Simulation summary

We ran ωB97M-V//ωB97X-D3(BJ) on the gas-phase dissociation SiF4(thf) → SiF4 + THF (thf: tetrahydrofuran) (remark: not checked against measurements) and found that its BDE(0 K) is 0.28 eV.

We ran ωB97M-V//ωB97X-D3(BJ) on the reaction HfCl2(OH)2(g) → HfCl2(OH)(g) + OH(g) (remark: not checked against measurements) and found that its BDE(0 K) is 5.75 eV.